DFT results

With r²SCAN+rVV10, we obtain for Rb₆IBr₅ (C2/m) an average second-order on-site IFC of Rb atoms of 29 N/m, an average second-order on-site IFC of I atoms of 33 N/m and an average second-order on-site IFC of Br atoms of 27 N/m.